First-principles data

Formula  Space group  System  Functional  Average nearest-neighbor distance [angstrom]  ⟨d⟩ from the Ga site to its 4 NNs [angstrom]
monoclinic InGaBN3  Cm  with the lattice vectors of InAlBN3  PBEsol  1.726  1.920